With HSE06, we obtain for a (10-1)-oriented surface of beta-Ca2SiO4 (outermost layer 2 O, subsurface O, from the bulk band edges) a conduction band minimum below the vacuum level of 0.27 eV.
Calculations on the interchange of one Mn atom and one Zn atom in hetaerolite (ZnMn2O4) (charge: 0) with r²SCAN+U yield an energy cost of swapping two nearby atoms of 1.00 eV.
Calculations on Ga vacancy in Ag2Ga2Se3S in C2 with r²SCAN with HSE06 band edges yield a (3-/-) defect level above the top of the valence band of 1.08 eV and a (3-/-) defect level below the bottom of the conduction band of 0.56 eV.
With r2SCAN, we obtain for a substitutionally disordered alloy of Gd2Si0.875Ge0.125O5 in P21/c an average magnitude of the local Gd spin moment (atomic spheres) of 6.86 Bohr magnetons.
Calculations on a (0001)-oriented surface of trigonal TiMo2Se4S2 in P3m1 (outermost layer Se, subsurface Mo, Se and S) with r²SCAN+rVV10 yield a WF of 5.47 eV.
With r²SCAN with HSE06 band edges, we obtain for Mo on Nb's site in Nb2O2(SO4)3 in Pna21 (site 4a at 0.06 0.12 0) (remark: Its formation energy is below zero at every Fermi level, so either the crystal takes up this defect in bulk, or a competing phase that would limit it isn't listed) a photoluminescence linewidth at 300 K for recombination of a conduction-band electron with the defect in charge state +1 of 0.80 eV.
With r²SCAN with HSE06 band edges, we obtain for a Eu dopant on an Y site in YAB (YAl3(BO3)4) an E_ZPL (hole capture, initial charge -1) of 3.94 eV, a relaxation energy for hole capture in charge state -1 of 0.88 eV, an average phonon energy ⟨ħω⟩ for hole trapping at a defect of charge -1 of 84 meV, a Huang–Rhys factor S (lower bound, hole capture, q = -1) of 10.4, a classical barrier for nonradiative hole capture in charge state -1 of 2.66 eV and an emission peak energy for radiative hole capture in charge state -1 of 3.06 eV.
With r2SCAN, we obtain for a (001)-oriented surface of orthorhombic Ru4Si3 in Pnma (outermost layer RuSi, subsurface RuSi and Ru) a WF of 4.66 eV.
Calculations on a (010)-oriented surface of orthorhombic Sr2Ta2O7 in Cmc21 (outermost layer Sr, subsurface O) with r2SCAN yield an azimuthally averaged tensile surface stress of 0.1 N/m.
Calculations on the (010) surface of Sr5In2P6 in Pbam (ending in P over Sr, In and P) with r²SCAN+rVV10 yield a perpendicular relaxation of the outermost phosphorus atoms away from the slab's central plane of -0.08 Å.
Calculations on a P dopant on a Si site in zinc-blende Ge0.5Si0.5 in F-43m (under the most favorable growth conditions for the defect) with r²SCAN with HSE06 band edges (remark: further charges may be stable) yield a formation energy with the Fermi level at midgap of 0.69 eV.
Calculations on a (10-10)-oriented surface of hexagonal Sc2O2S in P63/mmc (outermost layer a half layer of S, subsurface ScO, from the bulk band edges) with r2SCAN yield an E_vac − E_VBM of 6.03 eV.
Calculations on the (110) surface of RbMnO2 in P-1 (ending in Rb over Rb and Rb) with r²SCAN+U yield an atom-projected moment m of the Mn atoms closest to the surface of 3.24 Bohr magnetons.
Calculations on a Li dopant on a Mg site in orthorhombic MgSeO4 in Cmcm (chemical potentials set by the host's decomposition products) with r²SCAN with HSE06 band edges (remark: further charges may be stable) yield a formation energy E_f of the defect with charge 0 for a Fermi level at the top of the valence band of 1.52 eV and a formation energy E_f of the defect with charge -1 for a Fermi level at the top of the valence band of 3.17 eV.
With r²SCAN+rVV10, we obtain for monoclinic AuAsTe4 in C2/m a V/N of 26.5 Å3/atom.
With r2SCAN, we obtain for a (0001)-oriented surface of hexagonal SmCuSi in P63/mmc (outermost layer a half layer of Sm, subsurface CuSi) a perpendicular relaxation of the outermost samarium atoms away from the slab's central plane of -0.36 Å.
With r2SCAN, we obtain for the (10-11) surface of hexagonal-diamond Ge in P63/mmc (ending in Ge over Ge) a γ_avg of 1.22 J/m^2 and a mean surface stress (fxx + fyy)/2 (tension positive) of 0.8 N/m. Experiment gives Ge (Fd-3m) a surface energy of 1.06 J/m² ({111} implied).
With r2SCAN, we obtain for a (100)-oriented surface of cubic Mg6Si2N in Fm-3m (outermost layer Mg4N, subsurface Mg2Si2) a WF of 3.42 eV.
Calculations on In on Al's site in In3AlO6 in R-3 (site 3b at 0 0 0.5, in the growth that favours it most) with r²SCAN with HSE06 band edges yield a formation energy with the Fermi level at midgap of 0.44 eV.
Calculations on the Se self-interstitial in cubic ordered ZnTe0.125Se0.875 in F-43m with r²SCAN with HSE06 band edges yield an unpaired-spin count for q = +2 of 0.00, an unpaired-spin count for q = +1 of 1 and an unpaired-spin count for q = 0 of 0.00.
With HSE06, we obtain for the (100) surface of YGaF6 in Fm-3m (ending in F over YGaF4, from the bulk band edges) a conduction band minimum below the vacuum level of 2.79 eV.
With r²SCAN+rVV10, we obtain for a (010)-oriented surface of triclinic AsS2 in P-1 (outermost layer S, subsurface S and As) an azimuthally averaged tensile surface stress of 0.0 N/m.
With r2SCAN, we obtain for the (100) surface of NbFeP in Pnma (ending in Fe over P) a WF of 4.62 eV.
Calculations on Cs vacancy in Cs2Te3 in Cmc21 (site 4a at 0 0.08 0) with r²SCAN+rVV10 with HSE06 band edges yield an unpaired-spin count for q = +1 of 0.00, an unpaired-spin count for q = 0 of 1 and an unpaired-spin count for q = -1 of 0.00.